First-principles data

compound & space group & method & remark & result \\
\hline
Cr$_{2}$Ni$_{3}$P$_{3}$Pd & Amm2, no. 38 & SevenNet-l3i5 (machine-learned potential) & - & compression modulus 202 GPa \\
BAl3P3As & P3m1 & DFT (PBEsol) & - & effective mass of electrons 0.21 m_e \\
InTe & C2/m & rVV10 & - & lowest Γ-point phonon frequency excluding acoustic modes (imaginary reported as negative) 28.84 1/cm \\
HfLaNbO$_{6}$ & P-31c, no. 163 & DFT-LDA & - & reciprocal of the direction-averaged inverse hole effective mass 1.918 m_e \\
A15 Nb$_{3}$Rh & - & PET-OMAD-S (machine-learned potential) & without LO-TO splitting & highest-frequency Γ mode without LO–TO splitting 262 1/cm \\
Cu$_{2}$SbSn & R-3m, no. 166 & DFT-LDA & - & cell volume per atom 18.5 Å^3/atom \\
Ta3VW2C3 & P3m1 & optB86b-vdW & - & cell volume per atom 12.9 Å^3/atom \\
Ag$_{3}$Cs$_{4}$CuPo$_{4}$ & I-42m, no. 121 & DFT (PBEsol) & - & highest Γ-point phonon frequency of the simulation cell 103.9 1/cm \\